First-principles data

- In4AlPAs4 [I-4m2]: DFT-PBEsol lowest optical phonon at the zone centre (negative if imaginary) 44.14 cm⁻¹
- Mg2GeSiN4 [Pmn21]: DFT-PBEsol lowest optical phonon at the zone centre (negative if imaginary) 158.4 cm⁻¹
- Cs2GeI4 [I4/mmm]: PET-OMat-S+D3(BJ) (machine-learned potential) lowest optical phonon at the zone centre (negative if imaginary) -53.20 cm⁻¹
- LaSr2F8 [Immm]: PET-MAD-S 1.6 (machine-learned potential) lowest optical phonon at the zone centre (negative if imaginary) 37.30 cm⁻¹
- Ni4Pt5 [I4/mmm]: MEAM (force field) lowest optical phonon at the zone centre (negative if imaginary) 92.84 cm⁻¹
- Al5Co [P-3m1]: DFT-PBEsol lowest optical phonon at the zone centre (negative if imaginary) 80.50 cm⁻¹
- MnTa2 [I4/mmm]: MACE-MPA-0 (machine-learned potential) lowest optical phonon at the zone centre (negative if imaginary) 141.8 cm⁻¹
- Pd6Ge2Sb [P-62m]: PET-OMat-S (machine-learned potential) lowest optical phonon at the zone centre (negative if imaginary) 38.05 cm⁻¹
- La6CO5 [C2/m]: DFT-PBEsol lowest optical phonon at the zone centre (negative if imaginary) 101.3 cm⁻¹
- Zn3BeSeTe3 [Cm]: SevenNet-l3i5 (machine-learned potential) lowest optical phonon at the zone centre (negative if imaginary) 42.80 cm⁻¹
- Al3Cu2Ag3 [R3m]: EAM (force field) lowest optical phonon at the zone centre (negative if imaginary) 34.19 cm⁻¹
- HfIn2 [I41/amd]: SevenNet-l3i5 (machine-learned potential) lowest optical phonon at the zone centre (negative if imaginary) 38.45 cm⁻¹